Simulation summary

Ba$_{2}$TeSe$_{2}$ (I4/mmm)
functional: DFT-PBEsol
remark: without LO-TO splitting
highest phonon wavenumber at q = 0 (without LO–TO splitting): 169 cm-1

Zr$_{3}$VSe$_{5}$Te$_{3}$ (P3m1)
functional: DFT-HSE06
net spin moment: 0.1 μB per atom